compound & space group & system & method & remark & result \\
\hline
Ru2Al3 & I4/mmm & +2% uniaxial strain along [100], other dimensions held & DFT (r2SCAN) & without LO-TO splitting & highest zone-center phonon 412 cm⁻¹ \\
hexagonal CsAcO2 & P63/mmc & - & DFT (PBEsol) & - & static dielectric constant 18.4 \\
pyrite-type ZnO2 & - & +0.5% equibiaxial strain in (110) & DFT (PBEsol) & - & energy relative to the unstrained cell 0.387 meV/atom; mean in-plane stress, positive in tension 1.287 GPa \\
orthorhombic CsLiCu2Br4 & I222 & - & BLYP & - & formation energy -1.26 eV per atom \\